{"formula": "TbYFe4", "sg": "F-43m", "case": "hafnium-on-yttrium substitution, 1-in-4 replacement", "xc": "DFT-PBEsol", "net spin magnetization integrated over the cell [μ_B]": 48.19, "maximum site-projected spin moment [μ_B]": 5.710}
{"formula": "MgZn3O4", "sg": "P3m1", "case": "neutral Zn vacancy (site 1 of 3), 32-atom cell", "xc": "BLYP", "remark": "doubtful: the moment doesn't fit the electron count, so bands are partly filled on this k-mesh", "net spin magnetization integrated over the cell [μ_B]": 1.749, "maximum site-projected spin moment [μ_B]": 0.348}